[HSEsol] Hf2V3Co (R-3m): density of states within about 0.2 eV of the Fermi energy = 0.302 states/eV per atom, Voigt–Reuss–Hill shear modulus = 73.89 GPa, VRH Young's modulus = 196.5 GPa, C11 = 275.4 GPa, C12 = 128.5 GPa, C13 = 162.1 GPa
[PBEsol] rhombohedral yttrium gold selenide YAuSe2 (R-3m, #166): enthalpy of formation = -1.06 eV atom⁻¹
[PBEsol] Ta2TiNi (P4mm): lowest zone-center optical phonon frequency (negative if imaginary) = 83.58 cm-1
[r²SCAN] MnRuNiGa (I-4m2): volume = 12.8 Å^3/atom
[r²SCAN+rVV10] SrGe2Br6 (C2/m): density = 4.145 g/cm^3, mean NN distance = 2.823 Å, cell parameter a = 17.20 Å, lattice constant b = 4.174 Å, lattice parameter c = 8.030 Å, β (conventional cell) = 98.24 degrees
[r²SCAN] orthorhombic ordered ScAgAl0.75In0.25 (Imm2, #44): average bond length from Al to its 3 closest atoms = 2.616 Å
[PBEsol] hexagonal CSi3 (P-6m2, #187) (remark: without LO-TO splitting): highest phonon wavenumber at q = 0 (without LO–TO splitting) = 746 cm-1
[PBEsol] monoclinic palladium silver gold oxide Pd3Ag2AuO6 (P2/m, #10): lowest zone-center optical phonon frequency (negative if imaginary) = 80.61 cm-1
[r²SCAN+rVV10] orthorhombic ordered GeSe0.5S0.5 (Pmc21, #26): density = 4.753 g/cm^3, mean NN distance = 2.455 Å, cell parameter a = 3.705 Å, lattice constant b = 4.495 Å, lattice parameter c = 10.76 Å, average bond length from Se to its 3 closest atoms = 2.551 Å
[PET-OMat-S (machine-learned potential)] tetragonal VCo2Zn intermetallic (P4/mmm, #123): lowest zone-center optical phonon frequency (negative if imaginary) = 168.4 cm-1
[HSE06+BSE] tetragonal lithium silver gallium sulfide LiAgGa2S4 (I-4, #82): BSE refractive index at 589 nm = 2.580
[PET-OMat-S (machine-learned potential)] rhombohedral LaAlO3, +2.4% [1-100] uniaxial strain: energy difference ΔE with respect to the unstrained lattice = 5.110 meV per atom, applied uniaxial stress (σ > 0 for tension) = 6.433 GPa